Formula & Case & Theory & Nearest-neighbour C_ads–Ir_surf distance [Å] & Carbon–oxygen bond length in the adsorbate [Å] \\
\hline
CO adsorbed on Ir(111) precovered with 5.8 O per nm² & 1.03 nm² cell & rev-vdW-DF2 & 1.86 & 1.15 \\